Computed values

When W at the Σ11 (113)[1-10] symmetric tilt grain boundary in fcc Cu (on Cu sites, solute coverage 1.18 atoms/nm²) is calculated with DFT-r2SCAN, the minimum W-Cu distance is 2.56 Å, the Bader-analysis charge state of the tungsten solute (negative = electrons gained) is 0.59 e and the normal expansion relative to the clean grain boundary is 0.06 Å.